Calculated properties

Q: What does DFT (r2SCAN) give for Br incorporated on the F sublattice (Br_F) in Rb2ScAgF6 (space group I4/mmm, tetragonal) (site fraction 1/18)?
A: The substitution energy is 2.8 eV.